Simulation summary

Task: estimate the r2SCAN+rVV10 result for the reaction C2H5* → H* + C2H4(g) (β-hydride elimination; the group's β H atom goes to a surface P atom that is bonded to its site) at two bonded surface atoms (Ga-C2H5 and bare P) on otherwise uncovered (110) surface of GaP (periodic surface cell, 1.25 nm²).
Answer: q_Bader of the reacting P atom at the TS -0.57 e, q_Bader of the reacting Ga atom at the TS 0.99 e and q_Bader of the reacting H atom at the TS -0.09 e